Simulation summary

gas-phase dissociation CoCl2(NCMe) → CoCl(NCMe) + Cl, NCMe: acetonitrile by CCSD(T)//ωB97X-D3(BJ) (remark: not checked against measurements) => BDE at 0 K 3.51 eV
H-covered Ge(111) with one adatom bound to each topmost Ge, etch step (*Ge)GeF3 + H2O(g) → *GeH + GeF3(OH)(g) (H2O breaking the last Ge-Ge back bond; once the site has reacted with 2 HF), 1.25 nm² surface cell by r²SCAN+rVV10 (remark: this method missed its lab check on barriers; may include the relief of strain in an etched pit) => transition-state energy relative to the adsorbed products 1.76 eV